DFT results

ScRb3F6 [Fm-3m] / DFT-HSE06 / calculated least direct gap 8.17 eV / density 3.40 g/cm³ / energy above competing phases 29 meV/atom
TiMg4Ge3O12 [P1] / DFT-HSE06 / calculated least direct gap 5.15 eV / density 4.16 g/cm³ / energy above competing phases 23 meV/atom
Ni4CdO8 [R-3m] / r2SCAN+U / calculated least direct gap 0.26 eV
arsenopyrite-type OsAsS / DFT-r2SCAN / calculated least direct gap 1.54 eV
AlInS3 [P6_1] / HSEsol / calculated least direct gap 3.57 eV / density 3.42 g/cm³ / energy above competing phases 10 meV/atom
Y2TlFrTe4 [P2/m] / DFT-HSE06 / calculated least direct gap 1.85 eV
In2SeS [R3m] / DFT-HSE06 / calculated least direct gap 1.79 eV / density 4.62 g/cm³ / energy above competing phases 7 meV/atom
ScLiSe2 [C2/m] / DFT-HSE06 / calculated least direct gap 1.49 eV
CuYBaTe3 [Cmcm] / DFT-HSE06 / calculated least direct gap 1.53 eV
Rb2BaS2 [P-3m1] / DFT-HSE06 / calculated least direct gap 3.48 eV
Si2N3H [Cmc21] / DFT-HSE06 / calculated least direct gap 6.74 eV / density 2.74 g/cm³ / energy above competing phases -18 meV/atom
SrBaGe2O6 [Fm-3m] / DFT-r2SCAN / calculated least direct gap 0.30 eV
HfPbCa2O6 [P2_1/c] / DFT-HSE06 / calculated least direct gap 4.21 eV
BiGaO3 [Cm] / DFT-HSE06 / calculated least direct gap 4.00 eV
TcO(SO4)·H2O [P-1] / DFT-r2SCAN / calculated least direct gap 1.27 eV
Na3FePtO5 [C2/m] / r2SCAN+U / calculated least direct gap 0.86 eV